Calculated properties

HSE06 on r2SCAN geometries run on diamond (Fd-3m) with As_C defects at a concentration of 1.4×10²¹ cm⁻³ (site fraction 0.781%), periodically repeated neutral dopants, lattice constants fixed at the undoped r2SCAN values, no SOC (remark: this method missed its lab check) finished: Fermi level with the valence band maximum set to zero = 5.375 eV
r²SCAN run on a-GaZnO (Ga:Zn = 2:1), O atom (bonded to 2 Ga and 2 Zn at 1.89 to 2.25 Å), pristine, quenched model 6 (remark: such values missed their lab check; a learned potential made the glass) finished: nuclear quadrupole coupling constant C_Q of ¹⁷O = 2.76 MHz, quadrupolar asymmetry parameter η_Q = 0.80
HSE06 run on hafnon (HfSiO₄), Coᵢ migration, path: the lowest for long-range travel along one line, charge 0 (remark: not checked against measurements) finished: migration barrier = 0.52 eV
r²SCAN run on wurtzite Zn0.67Mg0.33O with Sr on 4.17% of the cation sites, stress-free, one quasi-random Zn30Mg16Sr2O48 cell, uniform polarization reversal through the layered hexagonal structure (remark: the same calculation in r2SCAN+rVV10 missed its lab check; real films switch at far lower fields) finished: forward-switching intrinsic E_c, from the steepest gradient of the energy–polarization path = 12.9 MV/cm, intrinsic coercive field from the maximum slope of the switching path, backward = 13.8 MV/cm
ωB97M-V//ωB97X-D3(BJ) run on gas-phase formation of Ti(CH₃S)F₃ and HF from TiF₄ and CH₃SH by protonolysis (remark: this method missed its lab check on activation energies; the saddle lies below the separated products) finished: activation enthalpy ΔH‡ at 298 K for the singlet pathway from isolated reactants = 76.0 kJ/mol
HSE06 on r2SCAN geometries run on F-43m GaSb with [C_Sb] = 1.1×10²¹ cm⁻³ (6.25% of Sb sites), neutral dopant repeated periodically, cell clamped at the dopant-free r2SCAN+rVV10 lattice, SO coupling ignored (remark: not checked against measurements) finished: ΔE_C on doping, lowest sublevel of the split edge = -0.445 eV, fraction of conduction-band-edge spectral weight in the lowest of the split levels = 81 %, shift of the second-lowest split CBM level upon doping = 1.526 eV, spectral weight of the second-lowest sublevel of the split CBM = 10 %
harmonic transition-state theory on rev-vdW-DF2 run on the reaction SiH4* + I* → SiH3* + HI* on Si-terminated NbSi2(10-12) precovered with 5.2 I per nm², 1.53 nm² cell (remark: this method missed its lab check on clean surfaces' barriers; the layer rearranges into a higher form than its reference, and a lower one may exist; the barrier may be too high, as the path starts above the reactants' lowest state) finished: log10 of the forward rate constant in s⁻¹ at 200 °C, per site at unit coverages = -10.7, log10 of the forward rate constant in s⁻¹ at 300 °C, per site at unit coverages = -6.6, log10 of the forward rate constant in s⁻¹ at 400 °C, per site at unit coverages = -3.6
LC-ωPBE-D3(BJ)/SMD//B3LYP-D4 run on Si–Cl bond scission by HF₂⁻(aq) in the Si(SiH₃)₃–Cl cluster representing a halogen-etched Si surface, +1 explicit H2O, [etchant] = 1 M, associative route (remark: this method missed its lab check; with so few waters the barrier may be far off) finished: ΔG‡(25 °C, largest rise from reactants or any earlier minimum) = 26.0 kJ/mol, log10 of the Eyring rate constant per bond (s⁻¹) at 25 °C and 1 M etchant = 8.2
PBEsol on rescaled r2SCAN geometries run on Pd₂Si in P6̄2m, freestanding [21̄1̄0]-oriented nanowire, 0.96 nm in diameter,, modeled as a periodic Pd₂₂Si₁₁ cell of 33 atoms (remark: not checked against measurements; partly reconstructed from the ideal cut) finished: formation energy per atom relative to the parent bulk crystal at 0 K = 0.687 eV/atom, effective surface energy γ_eff at 0 K (excess energy per nominal area) = 1.89 J m⁻²
HSE06 run on Si, pair made of substitutional As and substitutional As (AsSi–AsSi), total magnetization (μB): 1 for q = +1, 0 for q = 0 (remark: it has rearranged away from the named sites; the pair isn't bound at some charges; such energies were too low in their lab check) finished: vertical luminescence energy for conduction-band electron capture, initial defect charge +1 = 0.16 eV, vertical absorption energy for exciting an electron from the defect at charge 0 to the conduction band = 1.06 eV, vertical photoluminescence energy for hole capture at charge 0 = 0.07 eV, E_abs for hole photoemission to the valence band from q = +1 (vertical) = 0.98 eV
PBEsol run on amorphous InGaZnO₄ with 6.9 OH/nm², band of the Si-Cl stretch of Cl bonded to Si (the lower in wavenumber of 2 such; one mode per cell) at the reacting site after the step O-Si(SiCl3)Cl2* + H2O → O-Si(SiCl3)Cl(OH)* + HCl (earlier: Si2Cl6 binds at O-H and loses Cl as HCl; SiCl3 = trichlorosilyl), simulation cell of 1.2 nm² (remark: not checked against measurements; one small patch, and a learned potential made the glass; another conformer than in r2SCAN+rVV10; the product may have lower forms) finished: integrated IR absorption intensity per cell, polarised along the surface normal = 22 km/mol
r2SCAN + Landauer transport run on Ag substituting for Cu at the Σ5 (310)[001] symmetric tilt grain boundary in θ-CuAl2, 1.1 solute atoms per nm² (remark: this method missed its lab check on pure metals' clean boundaries; may include another fault beside the boundary; may not be converged) finished: excess specific resistance relative to the clean boundary = -0.001 fΩ m², RA = 0.501 fΩ m², R̄ = 31.7 %, specific Landauer conductance (per unit area) = 0.6323 ×10¹⁵ S/m²
RPBE//r2SCAN+rVV10 run on (110) facet of CuCl, ligand transfer Cl* + Zn(CH3)2 → CH3* + ZnCl(CH3), which hands CH3 to a top Cu atom (originally bonded to 3 Cl), cell area 1.60 nm² (remark: r2SCAN+rVV10 missed its lab check on barriers; a lower path may exist; the whole slab distorted, so it may not be the real surface) finished: reaction barrier with respect to the adsorbed reactant = 0.45 eV, saddle-point energy relative to the separated reactants = 0.87 eV, reverse barrier height referenced to the adsorbed products = 0.45 eV
rev-vdW-DF2 with spin-orbit coupling run on bilayer of H-WSeTe (Se-W-Te from the bottom) on H-WSeTe (Te-W-Se from the bottom) in AbA BcB stacking, bottom-up stacking notation, uppercase anions (remark: not checked against measurements) finished: energy of the valence band top at the Gamma point measured from the vacuum level above = -4.315 eV, VBM weight on layer 1 from the bottom = 47 %, VBM weight on layer 2 from the bottom = 53 %, conduction band minimum at 0.58 of the way along Γ–K relative to the top vacuum level = -3.643 eV, proportion of the conduction-band-edge state localised in layer 1 from the bottom = 64 %, proportion of the conduction-band-edge state localised in layer 2 from the bottom = 36 %
LAK on r2SCAN geometries run on a-InZnO (In:Zn = 1:1), O atom (of a hydroxyl; neighbours In at 2.26 Å (which has 5 O), In at 2.27 Å (6 O), In at 2.37 Å (6 O); H at 0.978 Å; 0.98 Å from the defect) at interstitial H (charge +1; as a hydroxyl; nearest metals In at 2.6 Å, In at 2.7 Å, In at 2.7 Å, In at 2.8 Å and In at 2.9 Å) (remark: such values missed their lab check; a learned potential made the glass) finished: nuclear quadrupole coupling constant C_Q of ¹⁷O = -5.79 MHz, quadrupolar asymmetry parameter η_Q = 0.40
r2SCAN+rVV10 run on polar Pca2₁ Hf₀.₅Zr₀.₅O₂ with cation-site fractions of 6.25% La and 6.25% Ta, (001) thin film under +2% biaxial strain, one quasirandom Hf₁₄Zr₁₄La₂Ta₂O₆₄ supercell finished: Z*(La), mean = 4.31 e, Z*(Hf), mean = 5.26 e, Z*(Zr), mean = 5.35 e, Z*(Ta), mean = 6.22 e, Z*(O), mean = -2.65 e
HSE06 run on monoclinic HfO₂ in P2₁/c, pair made of a W-on-Hf substitution and a vacancy on the Hf sublattice (WHf–VHf), charge -3, spin 1/2, about C1 symmetry, nucleus: Hf with 7 O at 2.04 to 2.23 Å, 3.44 Å from the atom with the most spin (remark: hardly checked against measurements for such a metal; the isotropic part lacks core polarization) finished: A_iso(¹⁷⁷Hf) = 13.5 MHz, dipolar ¹⁷⁷Hf hyperfine coupling constant T (A∥ = a_iso + 2T) = 0.41 MHz
HSE06 run on 4H-SiC in P6₃mc, pair made of a Mg-on-Si substitution and a Ti-on-Si substitution (MgSi–TiSi), 4H polytype, q = 0, S = 1, Si(k)–Si(k) sites, near-C1 symmetry (remark: such values missed their lab check; the ground state is unsure; not corrected for spin contamination; D's sign means little) finished: spin-spin contribution to the zero-field splitting D = 1476 MHz, absolute value of the rhombic ZFS parameter E (spin-spin part) = 419 MHz
r²SCAN run on a-GaZnO (Ga:Zn = 1:2), O atom (bonded to 2 Ga and 1 Zn at 1.84 to 1.94 Å), pristine, quenched model 5 (remark: such values missed their lab check; a learned potential made the glass) finished: nuclear quadrupole coupling constant C_Q of ¹⁷O = 4.99 MHz, quadrupolar asymmetry parameter η_Q = 0.43
r2SCAN on r2SCAN+rVV10 geometries run on bare β-Si3N4(0001), F atom (bonded to Si of the surface; F-surface Si 1.61 Å) of reacted MoF6 (split into F3Mo (on N) and 3 × F (on Si)), coverage 0.67 per nm² (remark: the surface is metastable, as it has a lower form; other products may be lower) finished: F Bader charge (ground state) = -0.87 e, final-state Bader charge of F, including the core-hole charge = -0.07 e, increase in the adsorbate's Bader electron population with the core hole (an overestimate of the charge transfer) = 0.15
r2SCAN+rVV10 run on pristine (101̄0)-oriented slab of wurtzite-phase ZnO, N atom (in C2H6N; bonded to 2 C, and to 2 Zn of the surface) of the adsorbed product of the step SiH(NMe2)3 → SiH(NMe2)2* + NMe2*, adsorption density 0.75 nm⁻² (remark: the product may have lower forms) finished: length of the N–C bond = 1.46 Å, smallest r(N–Zn) to a substrate atom = 2.05 Å, length of the longest bond from nitrogen to surface zinc = 2.07 Å, Δz above the uppermost heavy atom of the adsorbate-free surface = 1.6 Å
optB88-vdW on rev-vdW-DF2 geometries run on pristine (101) face of TiO₂ in the anatase structure, ordered monolayer of the sulfonic acid C10H5F17O3S (R-SO3H → RSO3* + H*, R = 1H,1H,2H,2H-perfluorodecyl, H* on a surface anion), grafting density 2.07 molecules/nm², 2 per simulation cell (remark: not checked against measurements) finished: average reaction energy per adsorbate (uncoated surface and gas as reference, negative = favourable) = -2.96 eV
rev-vdW-DF2 run on R-type 2L-MoS₂ in a sliding-induced stacking transition from AbA BcB to AbA CaC, under 4 GPa of vertical compressive stress, atomic planes lettered upward, capitals mark anions (remark: not checked against measurements; this method probably binds layers somewhat too strongly) finished: barrier to relative in-plane translation of the layers = 39.53 meV per unit cell, interlayer slip barrier per unit interface area = 4.561 meV/Å^2
r2SCAN+rVV10 run on single Pt atom adsorbed on clean TaC(100) finished: adatom–Ta bond length (shortest) at the lowest-barrier diffusion transition state = 2.57 Å, z_TS − z_top(clean) for the lowest-barrier hop = 1.94 Å, atoms-in-molecules (AIM) charge at the saddle point of the minimum-barrier hop = -0.68 e, magnitude of the adatom's Hirshfeld spin moment at the transition state of the lowest-barrier hop = 0.00 μB
HSE06 run on O vacancy with 2 N in place of 2 O beside it near the interface of Al2O3 on GaN(0001), 0.8 Å into amorphous Al₂O₃ from interface 1 (Ga face, (0001), of GaN) (remark: one site in one model; a lower structure may be missing; the defect moves or rebonds away from this site; includes a wider rearrangement of the stack; not checked against measurements) finished: ΔE_rxn for passivation against N₂ and O₂ molecules at a mid-gap E_F of GaN (negative exothermic) = 6.60 eV
r2SCAN ΔSCF on r2SCAN+rVV10 geometries run on clean monoclinic ZrO₂(1̄11) slab, surface Zr atom (bonded to 6 O, and to C of the adsorbate; 0.8 Å below the adsorbate-free surface's top heavy atom) beside intact adsorbed AlEt3, adsorption density 0.75 nm⁻² (remark: its lab check passed, but had no case like this; less sure for a transition metal in a compound) finished: Zr 3d5/2 relative binding energy (substrate line set to zero) = 0.00 eV, initial-state Zr 3d5/2 chemical shift referenced to the substrate signal = 0.06 eV, relaxation contribution to the Zr 3d5/2 chemical shift with respect to the substrate peak = -0.06 eV
detailed balance with unit sticking on rev-vdW-DF2 run on Al(Me-amd)Cl₂* on mixed Al/Ru-terminated RuAl(110), Me-amd: N,N'-dimethylacetamidinate (remark: this method missed its lab check on binding energies) finished: log10 k_des(200 °C) in s⁻¹ = -3.0, log10 k_des(300 °C) in s⁻¹ = 0.9, log10 k_des(400 °C) in s⁻¹ = 3.7
ωB97M-V/C-PCM//B3LYP-D4 run on the aqueous cleavage of the W-O bond of WO2(OH)-OWO2OH (a cluster model of WO3) by F⁻, 1 further explicit water, etchant at 1 mol/L, a path on which the metal first binds the new group (remark: this method missed its lab check; the change with temperature is unreliable; rough, as its top isn't a saddle; the metal has fewer neighbors than in many solids, so may react far more easily than its film; the metal may hold too few waters; with so few waters the barrier may be far off; ωB97M-V's barriers on metals are below measured ones; forms with a further bridge, which can be much lower, were left out) finished: log10 of the Eyring rate constant per bond (s⁻¹) at 80 °C and 1 M etchant = 6.7
PW6B95-D3(BJ)//ωB97X-D3(BJ) run on product-side complex on the gas-phase ligand-exchange pathway from TiHI₃ + AlH₃ to TiH₂I₂ + AlH₂I, calculated as a singlet (remark: not checked against measurements) finished: enthalpy change from the free reactants at 298 K = -139.2 kJ/mol
transition-state theory with Eckart tunneling on ωB97M-V//ωB97X-D3(BJ) run on gas-phase formation of ZrClF₃ and HCl from ZrCl₂F₂ and HF by protonolysis (remark: this method missed its lab check on rates; overstated, as the saddle lies below the reactants) finished: log10 of the fraction of collisions leading to reaction at 100 °C (high-pressure limit) = -2.9, log10 of the fraction of collisions leading to reaction at 200 °C (high-pressure limit) = -3.1, log10 of the fraction of collisions leading to reaction at 300 °C (high-pressure limit) = -3.3, log10 of the fraction of collisions leading to reaction at 400 °C (high-pressure limit) = -3.3
rev-vdW-DF2//r2SCAN+rVV10 run on periodic bulk crystal of BaF₂ in Fm-3m, etch reaction BaF2(s) + 2 pyridine(g) → BaF2(py)2(g) (py = pyridine) (remark: only r2SCAN+rVV10 has a lab check's verdict) finished: overall ΔE per removed atom = 2.35 eV
DD-PBE0 on HSE06 geometries run on ZrSiO4 in I41/amd, La on Zr's site next to interstitial H, charge -1, spin 1/2, about C1 symmetry, nucleus: Zr with 8 O at 2.15 to 2.36 Å, with the most spin (remark: this charge is never the stable one) finished: N↑ − N↓ in the atom's Voronoi cell = 0.722 electrons